First-principles data

Formula; Case; Theory; Remark; Ionisation energy I from bulk Ev at the face with higher E_vac [eV]; IE from the bulk valence band edge (lower-E_vac face) [eV]
unsupported (101) nanosheet comprising 3 cationic layers of t-Hf0.5Zr0.5O2 (P42/nmc); Miller indices referred to a 3.6 × 3.6 × 5.2 Å cell, alternating Hf and Zr planes, 4 O each replaced by 2 F per surface per 45 Å² cell; one-shot HSE06 on r2SCAN+rVV10 orbitals and geometries; "this method missed its lab check; it may have no barrier to the lower form; only metastable; the k-mesh can miss a band edge"; 11.17; 11.11